{"compound": "dinickel silicide", "space_group": "Pnma", "system": "substitutional Al on the Ni site (Al_Ni), Ni 4c site with nearest-neighbor Si at 2.29 Å", "method": "PBEsol + defect scattering theory", "remark": "not checked against measurements", "residual resistivity in the dilute limit (averaged over directions) [μΩ cm per at.%]": 14.9}
{"compound": "β-gallia", "system": "substitutional P on the Ga site (P_Ga), tetrahedral gallium position, defect charge +2", "method": "DFT-PBEsol", "distance from P to O (the nearest O) [Å]": 1.56, "stretching force constant between P and O (the nearest O) [eV/Å²]": 27.3, "distance from P to O (the 2nd nearest O) [Å]": 1.56, "stretching force constant between P and O (the 2nd nearest O) [eV/Å²]": 25.6, "distance from P to O (the 3rd to 4th nearest O) [Å]": 1.57, "stretching force constant between P and O (the 3rd to 4th nearest O) [eV/Å²]": 23.7}
{"compound": "gas-phase silylation Ni(CH2CHCH2)Cp + SiH2Cl2 → Ni(SiHCl2)Cp + CH3CHCH2", "method": "transition-state theory with Eckart tunneling on ωB97M-V//ωB97X-D3(BJ)", "remark": "not checked against measurements; part of the path wasn't followed, so the barrier may be higher", "log10 of the rate constant in cm³ molecule⁻¹ s⁻¹ (100 °C, high-pressure limit)": -22.8, "log10 of the rate constant in cm³ molecule⁻¹ s⁻¹ (200 °C, high-pressure limit)": -21.1, "log10 of the rate constant in cm³ molecule⁻¹ s⁻¹ (300 °C, high-pressure limit)": -20.0, "log10 of the rate constant in cm³ molecule⁻¹ s⁻¹ (400 °C, high-pressure limit)": -19.2}
{"compound": "amorphous Al2O3 with 7.2 OH per nm²", "system": "reaction O-H* + Ru(tmm)(CO)3 → O-Ru(CO)3(tmm·H)* (Ru(tmm)(CO)3 = tricarbonyl(trimethylenemethane)ruthenium) at a full inhibitor layer of acetic acid (bound by AcOH + OH* → C2H3O2* + H2O; 5.4 per nm²), less one molecule per cell,, 1.11 nm² cell, gas at 10 Pa", "method": "transition-state theory on rev-vdW-DF2//r²SCAN+rVV10", "remark": "not checked against measurements; one patch of a glass that a learned potential made; the reference layer relaxed to a lower form; the slab has a lower form; with estimated vibrations", "log10 of the rate constant of the reaction from the adsorbed state in s⁻¹ (250 °C)": -6.1}
{"compound": "gaseous ReS2", "system": "name: rhenium disulfide", "method": "B2GP-PLYP-D3(BJ)//ωB97X-D3(BJ)", "remark": "not checked against measurements; a ground state's spin is unsure; spin-contaminated", "adiabatic ionization energy [eV]": 8.21}
{"compound": "dizinc stannate", "space_group": "P4122", "system": "substitutional Al on the Zn site (Al_Zn), lattice site of multiplicity 4 and Wyckoff letter a, bonded to 6 O, bond lengths averaging 2.13 Å", "method": "DD-RSH-CAM", "distance from the Al atom to its nearest neighbour, O (charge +1) [Å]": 1.90, "displacement of the Al atom from the lattice site (charge +1) [Å]": 0.06}
{"compound": "step AlI* + H* ⟶ HI* + Al* on the mixed Al/Co-terminated CoAl(110) slab", "method": "optB88-vdW//rev-vdW-DF2", "remark": "this method puts whole depositions too far uphill", "reaction energy (each species adsorbed separately) [eV]": 2.13}
{"compound": "anatase TiO2 with 2 Sc for Ti and 2 interstitial H in 8 formula units", "system": "lowest arrangement found, stress-free, space group P-1, the ideal anatase cell's axes a ≤ b", "method": "PBEsol on r²SCAN+rVV10 geometries", "remark": "not checked against measurements", "mean Born effective charge of O along a [e]": -2.70, "mean Born effective charge of O along b [e]": -3.05, "mean Born effective charge of O along c [e]": -2.43, "mean Born effective charge of H along a [e]": 0.38, "mean Born effective charge of H along b [e]": 0.73, "mean Born effective charge of H along c [e]": 0.44}
{"compound": "otherwise H-covered 4H-SiC(0001)", "system": "reaction PH2* → PH* + H* (decomposition of an adsorbed fragment; the group's H moves to a surface Si atom that is two bonds from its site) at two neighbouring top atoms (Si-PH2 and bare Si), cell cross-section 0.98 nm² parallel to the surface", "method": "ωB97M-V//r²SCAN+rVV10 with a CCSD(T) cluster correction", "remark": "r2SCAN+rVV10 missed its lab check on barriers", "activation barrier [eV]": 0.53, "reverse barrier [eV]": 0.94}
{"compound": "perovskite SrTiO3", "system": "(001) film at 0% biaxial strain, space group Cc, pseudocubic axes a ≤ b", "method": "PBEsol on r²SCAN+rVV10 geometries", "remark": "not checked against measurements; its symmetry isn't settled", "mean Born effective charge of Sr along a [e]": 2.54, "mean Born effective charge of Sr along b [e]": 2.54, "mean Born effective charge of Sr along c [e]": 2.55, "mean Born effective charge of Ti along a [e]": 7.12, "mean Born effective charge of Ti along b [e]": 7.12, "mean Born effective charge of Ti along c [e]": 7.14}
{"compound": "polar orthorhombic (Pca21) Hf0.5Zr0.5O2 with Ca on 3.12% of the cation sites and compensating vacancies on 1.56% of the O sites", "system": "(111) film, biaxial strain ε = +1%, one quasi-random cation arrangement in a Zr16Hf15CaO63 cell", "method": "DFT-r2SCAN", "remark": "not checked against measurements", "lattice constant a [Å]": 5.290, "lattice constant b [Å]": 5.079, "lattice constant c [Å]": 5.113}
{"compound": "Sn substituting for Al at the Σ5 (310)[001] symmetric tilt grain boundary in θ-CuAl2", "system": "substituting for Al 1.5 Å from the boundary plane, one solute atom per 0.91 nm²", "method": "DFT-r2SCAN", "remark": "not checked against measurements", "segregation energy from a substitutional site in bulk CuAl2 (negative if bound) [eV]": 0.00}
{"compound": "gas-phase reaction [BCl2(NEt2)]2 → 2 BCl2(NEt2)", "method": "ωB97M(2)//PBE0-D3(BJ)", "remark": "not checked against measurements", "dissociation enthalpy at 298 K [kJ/mol]": 46.8}
{"compound": "P on Si's site with added H near the interface of SiO2 on Si(001)", "system": "3.7 Å into the Si from interface 1", "method": "DFT-HSE06", "remark": "one site in one model; not checked against measurements", "binding energy (positive if bound) relative to a free H atom (Fermi level at the VBM of Si) [eV]": 1.21, "binding energy (positive if bound) relative to a free H atom (Fermi level at mid-gap of Si) [eV]": 1.36, "binding energy (positive if bound) relative to a free H atom (Fermi level at the CBM of Si) [eV]": 1.93}
{"compound": "CrB-type calcium monosilicide", "space_group": "Cmcm", "system": "geometry optimized at the r²SCAN level, axis convention c < a < b", "method": "HSE06 + Boltzmann transport with a constant mean free path", "remark": "the same calculation in r2SCAN missed its lab check; the mean Hall coefficient's sign depends on the scattering that is assumed; so anisotropic that a polycrystal's value can lie far from the mean", "ordinary weak-field Hall coefficient at 295 K (negative if electron-like) (field along a) [×10⁻¹⁰ m³/C]": -14.6, "ordinary weak-field Hall coefficient at 295 K (negative if electron-like) (field along b) [×10⁻¹⁰ m³/C]": 7.53, "ordinary weak-field Hall coefficient at 295 K (negative if electron-like) (field along c) [×10⁻¹⁰ m³/C]": -0.785, "ordinary weak-field Hall coefficient at 295 K (negative if electron-like) (averaged over directions) [×10⁻¹⁰ m³/C]": -2.63}
{"compound": "a-InGaZnO (In:Ga:Zn = 4:2:3)", "system": "Ga atom (bonded to 5 O at 1.85 to 2.23 Å), melt-quench model no. 6, without defects", "method": "LAK on r²SCAN geometries", "remark": "such values missed their lab check; a learned potential made the glass; the sign means little, as η is near 1", "quadrupole coupling C_Q of ⁷¹Ga [MHz]": 10.5}